{"compound": "amorphous In-Zn oxide (In:Zn = 1:2)", "system": "O atom (bonded to 3 In; to 3 In and 1 Zn without the defect; 3.93 Å from the defect) at an O vacancy holding one H (charge +1; as H on metal; the missing O was bonded to 4 In; nearest metals In at 1.9 Å, In at 2.2 Å, In at 2.5 Å, Zn at 2.9 Å and In at 2.9 Å)", "method": "DFT-r2SCAN", "remark": "such values missed their lab check; a learned potential made the glass", "¹⁷O quadrupolar coupling constant C_Q [MHz]": 2.89, "electric field gradient asymmetry parameter": 0.34}
{"compound": "amorphous In-Ga-Zn-O (In:Ga:Zn = 4:2:3)", "system": "O atom (bonded to 2 In and 1 Ga; to 3 In and 1 Ga without the defect; 3.26 Å from the defect) at interstitial H (charge -1; as a hydroxyl; nearest metals In at 2.6 Å, In at 2.7 Å, In at 3.0 Å, Zn at 3.0 Å and In at 3.2 Å)", "method": "LAK on r2SCAN geometries", "remark": "such values missed their lab check; a learned potential made the glass; metals trap two of the electrons, and in HSE06 such forms are almost never as stable as charge +1", "¹⁷O quadrupolar coupling constant C_Q [MHz]": 4.72}
{"compound": "InGaZnO4 quenched into the amorphous state at 270 K ps⁻¹", "system": "O atom (neighbours Ga at 1.82 Å (which has 4 O), Zn at 1.88 Å (4 O), Zn at 2.14 Å (4 O), In at 2.26 Å (5 O); 2.81 Å from the defect) at an O vacancy holding two H (charge 0; as two H on metals; the missing O was bonded to 2 In and 1 Ga; nearest metals Ga at 1.8 Å, In at 2.3 Å, Zn at 2.8 Å, In at 2.9 Å and Zn at 3.5 Å)", "method": "LAK on r2SCAN geometries", "remark": "such values missed their lab check; a learned potential made the glass; includes a lasting rearrangement of the glass; the sign means little, as η is near 1", "¹⁷O quadrupolar coupling constant C_Q [MHz]": 2.72, "electric field gradient asymmetry parameter": 0.99}
{"compound": "Ga2O3 (amorphous)", "system": "O atom (bonded to 3 Ga; 2.98 Å from the defect) at interstitial H (charge +1; as a hydroxyl; nearest metals Ga at 2.5 Å, Ga at 2.6 Å, Ga at 2.9 Å, Ga at 3.0 Å and Ga at 3.3 Å)", "method": "DFT-r2SCAN", "remark": "such values missed their lab check; a learned potential made the glass", "¹⁷O quadrupolar coupling constant C_Q [MHz]": 5.20, "electric field gradient asymmetry parameter": 0.18}
{"compound": "amorphous In-Ga-O with In:Ga = 3:1", "system": "O atom (bonded to 4 In; 3.66 Å from the defect) at an O vacancy holding one H (charge +1; as H on metal; the missing O was bonded to 4 In; nearest metals In at 2.0 Å, In at 2.4 Å, In at 2.5 Å, In at 2.6 Å and In at 3.2 Å)", "method": "HSE06 on r2SCAN geometries", "remark": "such values missed their lab check; a learned potential made the glass", "¹⁷O quadrupolar coupling constant C_Q [MHz]": -2.03}
{"compound": "amorphous In-Ga-Zn oxide (In:Ga:Zn = 2:3:1)", "system": "O atom (bonded to 3 In at 2.08 to 2.14 Å), defect-free, quenched sample 1", "method": "LAK on r2SCAN geometries", "remark": "such values missed their lab check; a learned potential made the glass", "¹⁷O quadrupolar coupling constant C_Q [MHz]": 2.96}
{"compound": "amorphous In-Ga-Zn-O (In:Ga:Zn = 3:1:2)", "system": "O atom (bonded to 1 Ga and 3 Zn; 2.80 Å from the defect) at interstitial H (charge -1; as H on metal; nearest metals Zn at 1.7 Å, In at 2.0 Å, Ga at 2.9 Å, Zn at 2.9 Å and Zn at 3.2 Å)", "method": "LAK on r2SCAN geometries", "remark": "such values missed their lab check; a learned potential made the glass; usually not the lowest form at this charge", "¹⁷O quadrupolar coupling constant C_Q [MHz]": -2.38}
{"compound": "amorphous In-Zn oxide (In:Zn = 1:3)", "system": "O atom (neighbours Zn at 1.97 Å (which has 4 O), Zn at 2.00 Å (4 O), In at 2.08 Å (5 O), In at 2.37 Å (5 O); 2.54 Å from the defect) at an O vacancy holding two H (charge 0; as two H on metals; the missing O was bonded to 3 In and 1 Zn; nearest metals In at 2.1 Å, Zn at 2.1 Å, In at 2.2 Å, In at 2.6 Å and Zn at 2.9 Å)", "method": "LAK on r2SCAN geometries", "remark": "such values missed their lab check; a learned potential made the glass", "¹⁷O quadrupolar coupling constant C_Q [MHz]": -3.27, "electric field gradient asymmetry parameter": 0.61}
{"compound": "amorphous In-Zn-O with In:Zn = 1:1", "system": "O atom (bonded to 4 In; 2.48 Å from the defect) at an O vacancy holding two H (charge +2; as one H on metal and a hydroxyl; the missing O was bonded to 4 In; nearest metals In at 1.9 Å, In at 2.2 Å, In at 2.3 Å, In at 2.3 Å and Zn at 3.5 Å)", "method": "DFT-r2SCAN", "remark": "such values missed their lab check; a learned potential made the glass", "¹⁷O quadrupolar coupling constant C_Q [MHz]": -1.86, "electric field gradient asymmetry parameter": 0.53}
{"compound": "amorphous In-Ga-Zn oxide (In:Ga:Zn = 4:1:1)", "system": "O atom (bonded to 3 In and 1 Zn at 1.95 to 2.24 Å), defect-free, quenched sample 3", "method": "DFT-r2SCAN", "remark": "such values missed their lab check; a learned potential made the glass", "¹⁷O quadrupolar coupling constant C_Q [MHz]": 1.74, "electric field gradient asymmetry parameter": 0.77}
{"compound": "amorphous In-Ga-Zn-O (In:Ga:Zn = 10:1:1)", "system": "O atom (bonded to 3 In at 2.04 to 2.17 Å), defect-free, quenched sample 4", "method": "HSE06 on r2SCAN geometries", "remark": "such values missed their lab check; a learned potential made the glass", "¹⁷O quadrupolar coupling constant C_Q [MHz]": 5.18}
{"compound": "amorphous In-Ga-Zn oxide (In:Ga:Zn = 1:3:2)", "system": "O atom (bonded to 1 In and 2 Ga at 1.85 to 2.13 Å), defect-free, quenched sample 3", "method": "LAK on r2SCAN geometries", "remark": "such values missed their lab check; a learned potential made the glass", "¹⁷O quadrupolar coupling constant C_Q [MHz]": 4.61}
{"compound": "amorphous In-Ga-Zn-O (In:Ga:Zn = 2:2:1)", "system": "O atom (bonded to 3 Ga at 1.88 to 1.95 Å), defect-free, quenched sample 7", "method": "HSE06 on r2SCAN geometries", "remark": "such values missed their lab check; a learned potential made the glass", "¹⁷O quadrupolar coupling constant C_Q [MHz]": 6.41}
{"compound": "amorphous Ga-Zn-O with Ga:Zn = 2:1", "system": "O atom (bonded to 2 Ga and 1 Zn; 3.90 Å from the defect) at an O vacancy holding one H (charge +1; as H on metal; the missing O was bonded to 3 Ga; nearest metals Ga at 1.8 Å, Ga at 2.0 Å, Ga at 2.3 Å, Ga at 3.3 Å and Zn at 3.4 Å)", "method": "HSE06 on r2SCAN geometries", "remark": "such values missed their lab check; a learned potential made the glass", "¹⁷O quadrupolar coupling constant C_Q [MHz]": 6.25}
{"compound": "amorphous In-Ga-Zn oxide (In:Ga:Zn = 5:1:6)", "system": "O atom (bonded to 2 In and 1 Zn; to 3 In and 1 Zn without the defect; 2.80 Å from the defect) at an O vacancy holding two H (charge 0; as two H on metals; the missing O was bonded to 1 In, 1 Ga and 1 Zn; nearest metals Zn at 1.9 Å, Ga at 1.9 Å, In at 2.3 Å, Zn at 3.4 Å and Zn at 3.5 Å)", "method": "LAK on r2SCAN geometries", "remark": "such values missed their lab check; a learned potential made the glass", "¹⁷O quadrupolar coupling constant C_Q [MHz]": 3.42}
{"compound": "amorphous In-Ga-Zn-O (In:Ga:Zn = 2:1:2)", "system": "O atom (bonded to 1 In, 1 Ga and 2 Zn; to 1 Ga and 2 Zn without the defect; 2.64 Å from the defect) at interstitial H (charge -1; as H on metal; nearest metals Zn at 1.8 Å, In at 1.8 Å, Zn at 3.0 Å, Ga at 3.0 Å and In at 3.0 Å)", "method": "DFT-r2SCAN", "remark": "such values missed their lab check; a learned potential made the glass; usually not the lowest form at this charge; includes a lasting rearrangement of the glass; the sign means little, as η is near 1", "¹⁷O quadrupolar coupling constant C_Q [MHz]": 3.90, "electric field gradient asymmetry parameter": 0.92}